Simulation summary

PBE predicts that Ru2CoAl3 intermetallic (Pmmm) has a shear modulus (Hill average) of 107.8 GPa and a Young's modulus (Hill average) of 272.8 GPa.
PET-MAD-S 1.6+D3(BJ) (machine-learned potential) predicts that ordered AlSe0.5S0.5 (P63mc) has a shear modulus (Hill average) of 19.10 GPa, a Young's modulus (Hill average) of 48.16 GPa, an elastic constant C11 of 108.8 GPa, an elastic constant C12 of 30.71 GPa, an elastic constant C13 of 10.60 GPa and an elastic constant C33 of 34.44 GPa.
PBEsol gives ordered Ge0.5Sn0.5O (P4mm) a shear modulus (Hill average) of 28.28 GPa, a Young's modulus (Hill average) of 71.12 GPa, an elastic constant C11 of 112.4 GPa, an elastic constant C12 of 103.3 GPa and an elastic constant C13 of 13.08 GPa.
SevenNet-0 (machine-learned potential) predicts that Ca3Ru2O7 (I4/mmm) has a shear modulus (Hill average) of 38.50 GPa, a Young's modulus (Hill average) of 106.5 GPa, an elastic constant C11 of 189.1 GPa, an elastic constant C12 of 122.3 GPa, an elastic constant C13 of 129.8 GPa and an elastic constant C33 of 235.4 GPa.
SevenNet-l3i5 (machine-learned potential) gives MnFe5Co intermetallic (Cm) a shear modulus (Hill average) of 58.13 GPa and a Young's modulus (Hill average) of 155.6 GPa.
MACE-MPA-0 (machine-learned potential) predicts that B20 OsSi has a shear modulus (Hill average) of 89.69 GPa, a Young's modulus (Hill average) of 215.2 GPa, an elastic constant C11 of 166.1 GPa, an elastic constant C12 of 96.14 GPa, an elastic constant C44 of 165.0 GPa and a Poisson's ratio (Hill average) of 0.200.
MACE-MPA-0 (machine-learned potential) gives C2SiTi (P63mc) a shear modulus (Hill average) of 73.09 GPa, a Young's modulus (Hill average) of 191.3 GPa, an elastic constant C11 of 300.6 GPa, an elastic constant C12 of 136.0 GPa, an elastic constant C13 of 89.30 GPa and an elastic constant C33 of 277.0 GPa.
LDA predicts that ordered MgTe0.75Se0.25 (P-43m) has a shear modulus (Hill average) of 12.78 GPa, a Young's modulus (Hill average) of 34.78 GPa, an elastic constant C11 of 51.62 GPa, an elastic constant C12 of 36.41 GPa and an elastic constant C44 of 18.10 GPa.
SevenNet-0 (machine-learned potential) predicts that magnesium zinc telluride (MgZn5Te6) (R3) has a shear modulus (Hill average) of 14.37 GPa, a Young's modulus (Hill average) of 38.60 GPa, an elastic constant C11 of 61.36 GPa, an elastic constant C12 of 33.71 GPa, an elastic constant C13 of 28.25 GPa and an elastic constant C33 of 65.51 GPa.
SevenNet-l3i5 (machine-learned potential) gives AsNiO3 (R3c) (remark: not the ground state) a shear modulus (Hill average) of 41.23 GPa, a Young's modulus (Hill average) of 113.7 GPa, an elastic constant C11 of 239.6 GPa, an elastic constant C12 of 132.8 GPa, an elastic constant C13 of 111.5 GPa and an elastic constant C33 of 220.1 GPa.
PET-MAD-S 1.6 (machine-learned potential) predicts that Pb2GeGa5 (P3m1) has a shear modulus (Hill average) of 15.30 GPa, a Young's modulus (Hill average) of 41.60 GPa, an elastic constant C11 of 72.31 GPa, an elastic constant C12 of 39.44 GPa, an elastic constant C13 of 32.98 GPa and an elastic constant C33 of 89.51 GPa.
PBEsol predicts that InGaAl2Sb4 (R3m) has a shear modulus (Hill average) of 26.67 GPa, a Young's modulus (Hill average) of 67.91 GPa, an elastic constant C11 of 89.74 GPa, an elastic constant C12 of 31.89 GPa, an elastic constant C13 of 27.10 GPa and an elastic constant C33 of 97.28 GPa.
PET-OMat-S (machine-learned potential) predicts that ruthenium cobalt nickel silicide (RuCoNiSi6) (Imm2) has a shear modulus (Hill average) of 43.59 GPa and a Young's modulus (Hill average) of 120.1 GPa.
r2SCAN gives Al3P2Sb (P3m1) a shear modulus (Hill average) of 43.41 GPa, a Young's modulus (Hill average) of 109.2 GPa, an elastic constant C11 of 139.9 GPa, an elastic constant C12 of 44.75 GPa and an elastic constant C13 of 38.23 GPa.
PBEsol predicts that GaAl2P3 (P3m1) has a shear modulus (Hill average) of 48.00 GPa, a Young's modulus (Hill average) of 121.5 GPa, an elastic constant C11 of 159.4 GPa, an elastic constant C12 of 54.49 GPa and an elastic constant C13 of 44.85 GPa.
PBEsol gives AlAs2In5Sb4 (Cm) (remark: doubtful) a shear modulus (Hill average) of 20.11 GPa, a Young's modulus (Hill average) of 52.92 GPa, a Poisson's ratio (Hill average) of 0.316, a Vickers hardness (empirical estimate) of 3.037 GPa, a longitudinal speed of sound in a polycrystal of 3.698 km/s and a transverse speed of sound in a polycrystal of 1.919 km/s.